First-principles data

Compound, Symmetry, System, Functional, Remark, Result
CMoNZr, No. 164, -1.5% biaxial strain parallel to (0001), DFT-PBEsol, -, electronic density of states near the Fermi level (within about 0.2 eV) 0.565 states/eV per atom; elastic strain energy 6.694 meV atom⁻¹; mean in-plane stress σ_∥ (positive = tensile) -6.268 GPa
Cu4ScY3, No. 229, -1.5% biaxial strain parallel to (001), DFT (LDA), -, electronic density of states near the Fermi level (within about 0.2 eV) 0.617 states/eV per atom; elastic strain energy 3.300 meV atom⁻¹; mean in-plane stress σ_∥ (positive = tensile) -1.988 GPa
NbRu4Ta2W, No. 99, -, rSCAN, -, electronic density of states near the Fermi level (within about 0.2 eV) 0.894 states/eV per atom
AlHf3Si3V, No. 6, -, SCAN, -, electronic density of states near the Fermi level (within about 0.2 eV) 0.299 states/eV per atom
Ta2CS, R-3m, -1.2% biaxial strain in the (10-10) plane, DFT-PBE, -, electronic density of states near the Fermi level (within about 0.2 eV) 0.322 states/eV per atom; ⟨v_F⟩ 5.851 10⁵ m/s
α-Zr, P63/mmc, "+3% biaxial strain in the (10-10) plane, other dimensions held", DFT (LDA), -, electronic density of states near the Fermi level (within about 0.2 eV) 1.151 states/eV per atom; ⟨v_F⟩ 3.049 10⁵ m/s
CSi, No. 187, -, GFN1-xTB (tight binding), -, electronic density of states near the Fermi level (within about 0.2 eV) 0.403 states/eV per atom; ⟨v_F⟩ 5.711 10⁵ m/s; energy difference ΔE with respect to the zincblende phase 1372 meV atom⁻¹
LiS6Ti3, No. 164, lattice fixed to that of LiMo3S6, PBE+D3(BJ), -, electronic density of states near the Fermi level (within about 0.2 eV) 0.318 states/eV per atom
NTa2, No. 141, -, DFT-PBE, -, electronic density of states near the Fermi level (within about 0.2 eV) 0.391 states/eV per atom
NbAg, Cmmm, -, LDA (VWN), -, electronic density of states near the Fermi level (within about 0.2 eV) 0.771 states/eV per atom; ⟨v_F⟩ 5.286 10⁵ m/s
Co7Fe, No. 123, uniaxial strain ε = -0.5% along [100], DFT-PBE, -, electronic density of states near the Fermi level (within about 0.2 eV) 1.071 states/eV per atom; spin polarisation near the Fermi level -64.84 %; highest spin moment of any atom 2.571 μB
CdIn2GeO6, P-6m2, at 5 GPa, DFT-PBE, -, electronic density of states near the Fermi level (within about 0.2 eV) 0.087 states/eV per atom
MoO6Ta3, No. 146, uniaxial strain ε = +1% along [0001], DFT-PBEsol, -, electronic density of states near the Fermi level (within about 0.2 eV) 0.531 states/eV per atom; elastic strain energy 1.093 meV atom⁻¹; uniaxial tensile stress (negative in compression) 3.478 GPa
AsBa2NbO6, No. 123, -, SCAN, -, electronic density of states near the Fermi level (within about 0.2 eV) 0.060 states/eV per atom
CoCuPt, No. 156, -, PW91, -, electronic density of states near the Fermi level (within about 0.2 eV) 0.910 states/eV per atom; ⟨v_F⟩ 3.737 10⁵ m/s; spin polarisation near the Fermi level -63.16 %; highest spin moment of any atom 1.770 μB
L12 Cu3Pd, No. 221, -, DFT-PBE, -, electronic density of states near the Fermi level (within about 0.2 eV) 0.369 states/eV per atom; ⟨v_F⟩ 7.058 10⁵ m/s
AuCuSn8, C222, +0.5% uniaxial strain along [010], DFT-PBE, -, electronic density of states near the Fermi level (within about 0.2 eV) 0.453 states/eV per atom
MoCo2Al, Fm-3m, -3% uniaxial strain along [001], DFT (LDA), -, electronic density of states near the Fermi level (within about 0.2 eV) 1.166 states/eV per atom; ⟨v_F⟩ 2.065 10⁵ m/s; spin polarisation near the Fermi level -31.74 %; highest spin moment of any atom 0.692 μB; elastic strain energy 0.691 meV atom⁻¹; uniaxial tensile stress (negative in compression) -1.471 GPa
C3HfMo2Nb3, No. 156, -, revTPSS, -, electronic density of states near the Fermi level (within about 0.2 eV) 0.487 states/eV per atom
4H-Cu, -, -, DFT-PBEsol, -, electronic density of states near the Fermi level (within about 0.2 eV) 0.307 states/eV per atom; ⟨v_F⟩ 9.797 10⁵ m/s
Ba3Hg3As2P, P-6, -, PBEsol+D3(BJ), -, electronic density of states near the Fermi level (within about 0.2 eV) 0.424 states/eV per atom
Ag2PbS4Sn, No. 12, -, revPBE, -, electronic density of states near the Fermi level (within about 0.2 eV) 0.230 states/eV per atom
FeO, Fm-3m, "+2% biaxial strain in the (001) plane, other dimensions held", DFT (LDA), doubtful, electronic density of states near the Fermi level (within about 0.2 eV) 0.906 states/eV per atom; spin polarisation near the Fermi level -52.81 %; elastic strain energy 7.054 meV atom⁻¹
CrGe2La, No. 63, [100]–[001] shear strain: +2.25%, WC, -, electronic density of states near the Fermi level (within about 0.2 eV) 0.581 states/eV per atom; spin polarisation near the Fermi level -12.02 %; highest spin moment of any atom 3.290 μB